Simulation summary

Q: What does DFT-r2SCAN give for AlIn3O6(21-34) surface (No. 148)?
A: The ionization potential is 5.56 eV.

Q: What does r2SCANh give for Mo3O10Sr (No. 14) (remark: without LO-TO splitting)?
A: The highest zone-center phonon frequency is 1022 cm⁻¹.

Q: What does r2SCAN+rVV10 give for La2N2S (C2/c)?
A: The lattice thermal conductivity in its best direction at 300 K by the Boltzmann equation in r2SCAN is 4.71 W/(m K).

Task: estimate the r2SCAN, with HSE06's ε∞ result for MnInAlS4 (I-4).
Answer: highest vibration at Γ, with the longitudinal shift 464 cm⁻¹ and largest principal refractive index 2.22